Computed values

We ran rev-vdW-DF2 on the dissociation of adsorbed AlCl3 into adsorbed AlCl2 and Cl on Rh(111) (remark: this method missed its lab check) and found that its activation barrier from the adsorbed reactant is 0.09 eV and its energy of the transition state relative to the gas-phase reactant is -2.03 eV.

When a phosphorus atom occupying an oxygen lattice site (P_O) in alpha-aluminum(III) oxide (R-3c, no. 167) (most stable configuration of each charge state) is calculated with HSE06 (remark: not checked against measurements), the transition level above valence band (+1/0) is 3.68 eV, the pressure coefficient of the transition level's height above the valence band (+1/0) is 2 meV/GPa and the pressure coefficient of the transition level's depth below the conduction band (+1/0) is 49 meV/GPa.

We ran LC-ωPBE-D3(BJ)/SMD//B3LYP-D4 on the aqueous cleavage of the Si-O bond of SiF3-OSi(OSiH3)3 (a cluster model of SiO2) by H3PO4 (3 further explicit waters, etchant at 1 mol/L, an alternative to the lowest path found, associative path) (remark: this method missed its lab check) and found that its Gibbs energy barrier at 25 °C (largest rise from the reactants or any minimum reached first) is 55.9 kJ/mol.

When monoclinic (P21/c) Hf0.5Zr0.5O2 with Dy on 12.5% of the cation sites and compensating vacancies on 3.12% of the O sites (stress-free, one quasi-random Hf14Zr14Dy4O62 cell) is calculated with PBEsol (remark: not checked against measurements), the shortest edge of the pseudocubic cell is 5.161 Å, the middle edge of the pseudocubic cell is 5.213 Å and the longest edge of the pseudocubic cell is 5.312 Å.

We ran ωB97M-V//ωB97X-D3(BJ) on the dissociation of gas-phase RuOBr3⁺ into RuBr3⁺ and O (remark: not checked against measurements; a ground state's spin is unsure) and found that its dissociation energy at 0 K is 3.74 eV.

We ran RPBE//rev-vdW-DF2 on CCCHCO* dissociation into CHCO* and C2* on Mo(110) (remark: not checked against measurements) and found that its reaction energy (each species adsorbed separately) is -0.71 eV.

We ran PBEsol on r2SCAN geometries on the (111) intrinsic stacking fault in Ru (elemental ruthenium) (Fm-3m, no. 225) (ε_∥ = −2% (biaxial, in-plane, tension positive)) (remark: not checked against measurements) and found that its fault energy is -435 mJ/m².

When the wet-etch reaction in which aqueous HF2⁻ breaks the Si-Si bond of silicon modeled as a SiH2F-SiH3 cluster (microsolvated by 3 extra waters, 1 mol/L etchant, associative route) is calculated with ωB97M-V/SMD//B3LYP-D4 (remark: this method missed its lab check; no saddle was found, so a constrained structure stands in for it), the Gibbs energy of the first transition state relative to the separated reactants (Si-F forms, 25 °C) is 29.9 kJ/mol.

When a C atom (bonded to 2 H, C and B; one of 3 alike) of gaseous triethylborane (BEt3) (isolated molecule) is calculated with r2SCAN+rVV10, the bond length C-H is 1.10 Å, the bond length C-C is 1.53 Å and the bond length C-B is 1.57 Å.

When the reaction NbBr5* + SiI3* → NbBr4* + SiBrI3* on the Si-terminated NbSi2(10-12) surface is calculated with optB88-vdW//rev-vdW-DF2 (remark: this method puts whole depositions too far uphill), the reaction energy (each species adsorbed separately) is 0.54 eV.

When P42/nmc Hf0.5Zr0.5O2 containing 6.25 cation% La, 3.12 cation% Ti and compensating vacancies on 1.56% of O sites (σ = 0, single SQS configuration, Zr15Hf14La2TiO63) is calculated with r2SCAN+rVV10 (remark: the tetragonal cell is distorted, and is tetragonal only on average), the mean Born effective charge of La is 4.25 e, the mean Born effective charge of Hf is 5.29 e, the mean Born effective charge of Zr is 5.38 e, the mean Born effective charge of Ti is 4.78 e and the mean Born effective charge of O is -2.67 e.

We ran PBE0-D3(BJ)//ωB97X-D3(BJ) on the dissociative attachment process e + CH3CF2CH3 → F⁻ + CH3CFCH3 in the gas phase (parent molecule: 2,2-difluoropropane) (remark: not checked against measurements) and found that its thermochemical threshold energy at 0 K is 1.80 eV.